{"formula": "Ti3NbRu4", "sg": "P4/mmm", "case": "(110) surface, 8.7 Å film", "xc": "hybrid DFT (HSE06)", "density of states within about 0.2 eV of the Fermi level [states/eV per atom]": 0.467}
{"formula": "MgScPd₄Ga₂(10-10) slab", "sg": "#166", "case": "3.8 Å slab", "xc": "hybrid DFT (HSE06)", "density of states within about 0.2 eV of the Fermi level [states/eV per atom]": 0.348}
{"formula": "Hf₈Sn(100) slab", "sg": "#139", "case": "14.2 Å slab", "xc": "vdW-DF-C09", "density of states within about 0.2 eV of the Fermi level [states/eV per atom]": 1.101}
{"formula": "PtCu3Zn", "sg": "C2/m", "xc": "DFT (r2SCAN)", "density of states within about 0.2 eV of the Fermi level [states/eV per atom]": 0.313}
{"formula": "Ta2Fe3Co", "sg": "P63/mmc", "case": "(10-10) surface, 8.1 Å film", "xc": "DFT (r2SCAN)", "density of states within about 0.2 eV of the Fermi level [states/eV per atom]": 0.926, "spin polarisation near the Fermi level [%]": -2.40, "largest spin moment on one atom [μB]": 3.081}
{"formula": "Ca₃Ga₄Si₂", "sg": "#12", "xc": "hybrid DFT (HSE06)", "density of states within about 0.2 eV of the Fermi level [states/eV per atom]": 0.229}
{"formula": "Ta₅Rh(110) slab", "sg": "#123", "case": "9.2 Å slab", "xc": "hybrid DFT (HSE06)", "density of states within about 0.2 eV of the Fermi level [states/eV per atom]": 0.640}
{"formula": "HfNbMnCo(110) slab", "sg": "#216", "case": "6.5 Å slab", "xc": "TASK", "density of states within about 0.2 eV of the Fermi level [states/eV per atom]": 0.737, "spin polarisation near the Fermi level [%]": -37.95, "largest spin moment on one atom [μB]": 3.829}
{"formula": "TiCoAl", "sg": "Cmcm", "case": "(100) surface, 7.7 Å film", "xc": "HSE12", "density of states within about 0.2 eV of the Fermi level [states/eV per atom]": 0.174}
{"formula": "Ta₃Mo₂Rh(010) slab", "sg": "#65", "case": "6.7 Å slab", "xc": "vdW-DF-cx", "density of states within about 0.2 eV of the Fermi level [states/eV per atom]": 1.013}
{"formula": "RhSn₂(101) slab", "sg": "#140", "case": "8.5 Å slab", "xc": "r2SCAN+SOC", "remark": "doubtful", "density of states within about 0.2 eV of the Fermi level [states/eV per atom]": 0.529}
{"formula": "ZrTiCu", "case": "film with its surfaces parallel to the (110) planes, ~9 Å thick", "xc": "v2-sregTM", "density of states within about 0.2 eV of the Fermi level [states/eV per atom]": 1.321}
{"formula": "Y₃Cu₄Si₂", "sg": "#12", "xc": "HISS", "density of states within about 0.2 eV of the Fermi level [states/eV per atom]": 0.282}
{"formula": "Ag4Cu3", "sg": "C2/m", "case": "(110) surface, 10.9 Å film", "xc": "DFT (LDA)", "density of states within about 0.2 eV of the Fermi level [states/eV per atom]": 0.291}
{"formula": "Ti3MoRh2", "sg": "P-3m1", "case": "(10-10) surface, 11.3 Å film", "xc": "DFT (r2SCAN)", "density of states within about 0.2 eV of the Fermi level [states/eV per atom]": 0.555}
{"formula": "RuCo2CuAl4", "sg": "I4/mmm", "case": "(100) surface, 9.8 Å film", "xc": "r2SCAN+rVV10", "density of states within about 0.2 eV of the Fermi level [states/eV per atom]": 0.357, "spin polarisation near the Fermi level [%]": -11.10, "largest spin moment on one atom [μB]": 1.318}
{"formula": "SnGe₂", "sg": "#141", "xc": "DFT (r2SCAN)", "density of states within about 0.2 eV of the Fermi level [states/eV per atom]": 0.043}
{"formula": "VNiGa", "sg": "#187", "xc": "DFT-PBEsol", "density of states within about 0.2 eV of the Fermi level [states/eV per atom]": 1.065, "mean Fermi velocity [10⁵ m/s]": 1.889, "shear modulus (Hill average) [GPa]": 75.64, "Young's modulus (Hill average) [GPa]": 199.6, "elastic constant C11 [GPa]": 323.4, "elastic constant C12 [GPa]": 162.5}
{"formula": "AuAg₄Sn", "case": "film with its surfaces parallel to the (010) planes, ~9 Å thick, indexed on the ordered crystal's axes, outermost Sn replaced by Ga", "xc": "PBEsol+D3", "remark": "doubtful", "density of states within about 0.2 eV of the Fermi level [states/eV per atom]": 0.404}
{"formula": "Ti₅TaIn₄(110) slab", "sg": "#123", "case": "8.3 Å slab", "xc": "DFT (r2SCAN)", "density of states within about 0.2 eV of the Fermi level [states/eV per atom]": 1.315}
{"formula": "Ta₂VC₂(11-20) slab", "sg": "#166", "case": "4.6 Å slab", "xc": "DFT-PBEsol", "density of states within about 0.2 eV of the Fermi level [states/eV per atom]": 0.798}
{"formula": "Rh₅Zn₄Si", "sg": "#123", "xc": "hybrid DFT (HSE06)", "density of states within about 0.2 eV of the Fermi level [states/eV per atom]": 0.242}
{"formula": "Zr₂VC(11-20) slab", "sg": "#194", "case": "8.0 Å slab", "xc": "DFT (r2SCAN)", "remark": "doubtful", "density of states within about 0.2 eV of the Fermi level [states/eV per atom]": 0.641, "spin polarisation near the Fermi level [%]": 11.94, "largest spin moment on one atom [μB]": 2.206}
{"formula": "Nb2VW", "sg": "Fm-3m", "case": "(110) surface, 9.0 Å film", "xc": "r2SCAN+SOC", "density of states within about 0.2 eV of the Fermi level [states/eV per atom]": 1.127}